Simulation summary

We ran B2GP-PLYP-D3(BJ)//ωB97X-D3(BJ) on gaseous OsO4 (name: osmium tetroxide) (remark: spin-contaminated) and found that its ionisation energy (vertical) is 13.32 eV.
We ran r2SCAN+rVV10 on (dimethylamino)trimethylsilane adsorbed on TiN(111) with θ(O) = 1 at the next N sites and θ(H) = 1/3 on top of the O (simulation cell cross-section 0.93 nm²) (remark: not checked against measurements) and found that its ΔE_ads for the molecularly adsorbed state (negative = stable) is -1.21 eV.
We ran scalar-relativistic ωB97M-V on an isolated neutral Rb–W atom pair (lowest-energy state found, with respect to the isolated atoms) (remark: not checked against measurements) and found that its interaction energy ΔE_int at 0.35 Å is 9295.5 eV, its interaction energy ΔE_int at 0.4 Å is 6373.6 eV, its interaction energy ΔE_int at 0.45 Å is 4497.9 eV, its interaction energy ΔE_int at 0.5 Å is 3210.0 eV, its interaction energy ΔE_int at 0.6 Å is 1681.4 eV and its interaction energy ΔE_int at 0.7 Å is 952.4 eV.
We ran r2SCAN+rVV10 on the reaction O-H* + MoO2Cl2 → O-MoO2Cl* + HCl at a full inhibitor layer of pinacolborane (bound by HBpin + H* → BC6H12O2* + H2; 2.8 per nm²) on amorphous SiO2 with 4.1 OH per 100 Å² of surface (simulation cell cross-section 1.45 nm²) (remark: not checked against measurements; one patch of a glass that a learned potential made; the reference layer relaxed to a lower form; the slab has a lower form) and found that its energy of the transition state with respect to the separated reactants is 1.14 eV, its barrier height measured from the adsorbed state is 1.61 eV, its final-state energy with products adsorbed, relative to reactants at infinite separation is 0.99 eV and its ΔE, separated reactants → separated products is 0.96 eV.
When perovskite SrTiO3 with 1 Ba for Sr in 4 formula units ((001) film clamped to the lattice of LaNiO3, space group Cmm2, pseudocubic axes a ≤ b) is calculated with DFT (LDA) (remark: not checked against measurements; for one orientation of the dopants; omits the quantum motion that keeps real SrTiO3 non-polar; includes local shifts around the defects), the average polar displacement of Ti along a is 0.000 angstrom, the average Ti polar off-centering along b is 0.000 angstrom and the average polar displacement of Ti along c is 0.154 angstrom.
We ran optB88-vdW//rev-vdW-DF2 on the reaction C6H6* → cyclo[CCHCHCHCHCH]* + H* on Si-terminated C54-TiSi2(111) precovered with 18.4 Si per nm² (cell cross-section 1.36 nm^2) (remark: the same calculation in rev-vdW-DF2 missed its lab check on clean surfaces' barriers; the surface itself rearranges; the layer rearranges into a lower form than its reference; the layer is metastable; only an estimate, as no saddle converged; it binds differently on the clean surface) and found that its ΔΔE_TS (covered − clean, each vs. gas phase) is -0.79 eV.
We ran ωB97X-D3(BJ) on gaseous Co(CO)(NO)(N2) (name: carbonyl(dinitrogen)(nitrosyl)cobalt) and found that its E_ZPE is 0.616 eV, its lowest harmonic vibrational frequency is 58 1/cm and its highest ν_harm is 2439 1/cm.
We ran B2GP-PLYP-D3(BJ)//ωB97X-D3(BJ) on the electron-induced cleavage of a free Pt(PF3)3 molecule into neutral Pt(PF3)2, the PF3⁺ fragment ion and 2 outgoing electrons (remark: not checked against measurements) and found that its thermochemical threshold Eth(0 K) is 12.67 eV.
When a shorted capacitor of polar (Pca21) ZrO2 (111) between Rh(111) electrodes (6 cation planes thick, fcc Rh strained to fit the film, abrupt single-domain model, polarization counted from cubic fluorite) is calculated with HSE06 band edges on the r2SCAN+rVV10 line-up (remark: this method missed its lab check), the electron injection barrier at the electrode from which the polarization points away is 2.30 eV, the φBn at the interface where P points from the film into the electrode is 2.42 eV, the Schottky barrier for holes ΦBp (P away from the contact) is 3.22 eV and the hole SBH at the interface on the head side of the polarization vector is 3.10 eV.
When Ru(10-15) with an adsorbed Me-amd layer (1.69 nm² cell, Me-amd: N,N'-dimethylacetamidinate) is calculated with RPBE//rev-vdW-DF2 (remark: not checked against measurements), the ΔEf per adsorbate at θ = 0.6 nm⁻² (ref. CH4(g), NH3(g), H2(g)) is 4.01 eV, the ΔEf per adsorbate at θ = 1.2 nm⁻² (ref. CH4(g), NH3(g), H2(g)) is 4.22 eV, the ΔEf per adsorbate at θ = 1.8 nm⁻² (ref. CH4(g), NH3(g), H2(g)) is 4.40 eV, the ΔEf per adsorbate at θ = 2.4 nm⁻² (ref. CH4(g), NH3(g), H2(g)) is 4.45 eV, the ΔEf per adsorbate at θ = 3.0 nm⁻² (ref. CH4(g), NH3(g), H2(g)) is 4.81 eV and the ΔEf per adsorbate at θ = 3.5 nm⁻² (ref. CH4(g), NH3(g), H2(g)) is 5.29 eV.
We ran HSE06 on r2SCAN geometries on one Cd interstitial in carbon-doped oxide (SiCOH) with one in four bridges being CH2 (defect charge 0, energetically preferred site of each cell, arithmetic mean over cells) (remark: not checked against measurements; the glass is a bond-switching model) and found that its E_sol (ref. free Cd atom) is 0.06 eV.
We ran HSE06 on r2SCAN geometries on an In atom (bonded to 5 O at 2.05 to 2.27 Å) in amorphous InGaZnO4 quenched at 270 K/ps (defect-free quenched configuration #7) (remark: such values missed their lab check, which had only other elements; a learned potential made the glass) and found that its ¹¹⁵In C_Q is -203 MHz.
We ran LAK on r2SCAN geometries on an O atom (bonded to 2 In and 1 Ga; 2.87 Å from the defect) at interstitial H (charge -1; as a hydroxyl; nearest metals In at 2.6 Å, In at 2.6 Å, Zn at 2.7 Å, In at 2.8 Å and In at 2.8 Å) in amorphous 4:1:1 indium-gallium-zinc oxide (remark: such values missed their lab check; a learned potential made the glass; metals trap two of the electrons, and in HSE06 such forms are almost never as stable as charge +1) and found that its nuclear quadrupole coupling constant C_Q of ¹⁷O is 4.67 MHz.
When the gas-phase reaction NiHBr → Ni + HBr is calculated with transition-state theory on ωB97M-V//PBE0-D3(BJ) (remark: not checked against measurements; the saddle lies below the separated products; a ground state's spin is unsure; the program warned about an electronic state), the log10[k∞(200 °C)/s⁻¹] is -6.7, the log10[k∞(300 °C)/s⁻¹] is -3.2 and the log10[k∞(400 °C)/s⁻¹] is -0.7.
We ran LAK on r2SCAN geometries on a Zn atom (bonded to 4 O and 1 H; to 4 O without the defect; 1.82 Å from the defect) at interstitial H (charge -1; as H on metal; nearest metals Zn at 1.6 Å, Zn at 1.8 Å, In at 2.6 Å, In at 2.8 Å and Zn at 3.2 Å) in amorphous In-Zn oxide (In:Zn = 1:1) (remark: such values missed their lab check; a learned potential made the glass; usually not the lowest form at this charge; includes a lasting rearrangement of the glass; the sign means little, as η is near 1) and found that its ⁶⁷Zn quadrupole coupling constant (C_Q) is 14.1 MHz.
When the reaction Al(C2H5)* + H* → Al* + C2H6* on Al/Ni-terminated NiAl(110) is calculated with rev-vdW-DF2, the breaking Al-C bond distance at the TS is 2.21 angstrom, the dTS(C-H), forming bond is 1.48 angstrom, the modulus of the imaginary harmonic frequency of the transition structure on a rigid slab is 1253 1/cm, the net Bader charge on the adsorbate in the activated complex is 0.62 e and the zero-point vibrational energy correction to the forward reaction barrier is -0.03 eV.
When Al on Hf's site in a stack of amorphous HfO2 between Ru(0001) electrodes (8.5 Å from the electrode's outer plane at interface 1, in the amorphous HfO2, at a site bonded to 7 O, 10.5×10¹³ per cm²) is calculated with LAK (remark: one site in one model; the defect moves or rebonds away from this site), the stable charge state for EF at the electrode Fermi level is -1 e, the number of electrons transferred from the defect to the electrode (Bader) is -0.40 and the Bader charge of the Al atom is 2.58 e.
When splitting of SiF2N(CH3)2* into N(CH3)2* + SiF2* on the mixed cobalt/silicon-terminated CoSi(100) surface is calculated with rev-vdW-DF2, the breaking N-Si bond distance at the TS is 2.72 angstrom, the modulus of the imaginary harmonic frequency of the transition structure on a rigid slab is 231 1/cm, the net Bader charge on the adsorbate in the activated complex is -0.45 e and the zero-point vibrational energy correction to the forward reaction barrier is -0.04 eV.
We ran DFT-r2SCAN on an As-on-N substitution in β-Si3N4 (6h position of the nitrogen sublattice, uncharged, arsenic off the lattice site after relaxation) and found that its off-center displacement of As is 0.91 angstrom.
When BaPdGe3 (I4mm, tetragonal) (structure optimized with r2SCAN) is calculated with HSE06 + Boltzmann transport with a constant relaxation time (remark: the same calculation in r2SCAN missed its lab check on Hall coefficients for a constant mean free path; the mean Hall coefficient's sign depends on the scattering that is assumed), the ordinary RH at 295 K (H ∥ a, low-field limit, negative if electron-like) is 1.95 ×10⁻¹⁰ m³/C, the low-field ordinary Hall coeff. (295 K, B ∥ c, n-type negative) is 3.08 ×10⁻¹⁰ m³/C and the directional mean of the ordinary Hall coefficient for ωcτ ≪ 1 at 295 K (RH < 0 for electrons) is 2.33 ×10⁻¹⁰ m³/C.
We ran r2SCAN+rVV10 on monoclinic (P21/c) HfO2 with Al on 6.25% of the cation sites and compensating vacancies on 1.56% of the O sites (clamped to the polar phase's (001) plane at +2% biaxial strain, in its own lowest orientation, one quasi-random Hf30Al2O63 cell) and found that its Bader charge of Al (average) is 2.59 e, its Bader charge of Hf (average) is 2.72 e and its Bader charge of O (average) is -1.38 e.
When Mg on W's site at the 1/2⟨111⟩ screw dislocation in W (Im-3m, cubic) (b = 1/2⟨111⟩, line direction ⟨111⟩, defect spacing of 8.2 Å along the line) is calculated with RPBE on PBEsol geometries (remark: the same calculation in r2SCAN missed its lab check), the defect–dislocation binding energy, positive for attraction is 0.43 eV.
We ran DFT-HSE06 on tetragonal (P42/nmc) HfO2 with Al on 6.25% of the cation sites and compensating vacancies on 1.56% of the O sites (stress-free, one quasi-random Hf30Al2O63 cell) (remark: not checked against measurements; the tetragonal cell is distorted, and is tetragonal only on average) and found that its calculated VBM–CBM gap (counting any defect levels) is 5.92 eV.
When amorphous AlN with one added Sn atom (in charge state +2, EF = (E_VBM + E_CBM)/2, averaged over the most favourable site per cell) is calculated with r2SCAN+rVV10 on r2SCAN geometries (remark: not checked against measurements; a learned potential made the glass; the glass settled further in some cells), the solution energy relative to bulk Sn is 2.76 eV and the E_sol (ref. free Sn atom) is -0.63 eV.